r²SCAN predicts that VFeO4-II has a total magnetic moment per atom of 0.83 μB per atom.

PBE predicts that Cd3B2Pb3C2 (P-6m2) (at 8 GPa) has an electronic density of states near the Fermi level (within about 0.2 eV) of 0.354 states/eV per atom.

PBEsol predicts that GdNbO4 (I41/amd) has a total magnetic moment per atom of 1.17 μB per atom.

RPBE gives Ti8C5 (R-3m) (-1.2% biaxial strain in the (0001) plane) a calculated bandgap energy of 0.00 eV.

r²SCAN predicts that Ta2Fe2Cd2O9 (P-3c1) has a total magnetic moment per atom of 0.53 μB per atom.

In experiments on unstrained FeBr2 (CdI2 type, P-3m1), a = 3.74 Å. In experiments on unstrained FeBr2 (P-3m1), the density is 4.636 g/cm³ (298 K). rev-vdW-DF2 gives CdI2-type FeBr2 (P-3m1) (-1% uniaxial strain along [11-20]) a unit cell dimension a of 3.672 Å, a c-axis lattice parameter of 6.230 Å, a mass per unit volume of 4.955 g/cm^3, an average nearest-neighbor distance ⟨d_NN⟩ of 2.596 Å, a shortest Br–neighbor distance in the first coordination shell of 2.596 Å and a first-shell Br bond distance (max.) of 2.606 Å.

LDA gives Pb4SSeTe2 (C2) a configurational energy (Pmm2 ordering taken as zero) of 8.270 meV atom⁻¹.

optB88-vdW predicts that Mn6AlGaC2 (Fm-3m) (spins alternating (111) planes) has a total magnetic moment per atom of 0.00 μB per atom.

PBEsol gives NbTaN (P3m1) an E_form of -0.96 eV/atom.

PBE predicts that V4NiPt2Co (Pm) has a total magnetic moment per atom of 0.42 μB per atom.

PBE predicts that WTaSi4 (C2/m) (+3% uniaxial strain along [100], other dimensions held) has an electronic density of states near the Fermi level (within about 0.2 eV) of 0.253 states/eV per atom, an elastic strain energy of 17.22 meV atom⁻¹ and a uniaxial normal stress (compression negative) of 12.42 GPa.

r²SCAN predicts that antiperovskite GaCr3N (Pm-3m) has an electronic density of states near the Fermi level (within about 0.2 eV) of 0.889 states/eV per atom.

PBE gives Al3P2As (P3m1) a mean atomic volume of 21.7 Å^3/atom.

LDA gives TaZr (P4/mmm) an electronic density of states near the Fermi level (within about 0.2 eV) of 1.476 states/eV per atom and a ⟨v_F⟩ of 4.306 10⁵ m/s.

PBEsol0 predicts that WMoO6 (P4mm) (-0.5% biaxial strain in the (001) plane) has a calculated minimum direct band gap of 1.872 eV.

PBEsol gives Cr2SbCl (R-3m) an E_form of 0.20 eV/atom.